a-In–Ga–Zn–O with cation ratio In:Ga:Zn = 3:2:1, O atom (bonded to 3 In and 1 Zn; 3.06 Å from the defect) at interstitial H (charge -1; as a hydroxyl; nearest metals Zn at 2.6 Å, Ga at 2.6 Å, In at 2.8 Å, Ga at 2.9 Å and Zn at 3.3 Å) by r2SCAN (remark: not checked against measurements; a learned potential made the glass; metals trap two of the electrons, and in HSE06 such forms are almost never as stable as charge +1; includes a lasting rearrangement of the glass; without the cell's charged background, about 0.2 eV higher per unit of positive charge; with the core hole its sign may differ) → initial-state O 1s core-level binding energy shift relative to the O average in the defect-free film -0.09 eV, defect-induced initial-state shift in the O 1s binding energy of the same atom 0.12 eV